Calculated properties

Compound & Space group & Theory & Remark & Result \\
\hline
antiperovskite Fe₃RhN & - & r2SCAN + SOC & - & m_orb(Fe) for M ∥ a 0.062 Bohr magnetons; m_orb(Rh) for M ∥ a 0.077 Bohr magnetons; m_orb(N) for M ∥ a 0.003 Bohr magnetons \\
La2 S1 Se1 & #166 & r2SCAN+rVV10 & metallic, and in good metals electrons carry most of the heat & B/G 2.03; longitudinal elastic wave velocity (vl) 4.69 km s⁻¹; shear-wave speed cs 2.56 km s⁻¹; mean acoustic wave velocity 2.85 km s⁻¹; θ_Debye 284 K; minimum lattice thermal conductivity 0.61 W/m-K \\
HfV3O9 & Cc & r2SCAN+U & - & B/G 1.45; longitudinal elastic wave velocity (vl) 4.43 km s⁻¹; shear-wave speed cs 2.66 km s⁻¹; mean acoustic wave velocity 2.94 km s⁻¹; θ_Debye 342 K; minimum lattice thermal conductivity 0.83 W/m-K \\
N2 Pa1 Se1 Y1 & #107 & r²SCAN & - & electron band mass 1.70 m_0 \\
Fe5 Ni1 O24 P6 & #1 & r2SCAN+U & - & highest spin moment in any atom-centred sphere 4.10 Bohr magnetons \\
Mn1 Rh2 Zr3 & #65 & r²SCAN & - & site-projected magnetic moment of Mn 3.30 Bohr magnetons \\
Y3BiS6 & R-3 & r2SCAN+rVV10 & - & ΔEf -1.87 eV/atom \\
Mg30NiFeO32 & P4/mmm & r2SCAN+U & - & EFG Vzz (Ni) 0.176 ×10²¹ V/m²; ηQ(Ni) 0.00; absolute value of the nuclear quadrupole coupling constant of nickel 0.689 MHz; Ni NQR frequency ν_NQR (highest line) 0.345 MHz; EFG Vzz (Fe) 18.7 ×10²¹ V/m²; ηQ(Fe) 0.00 \\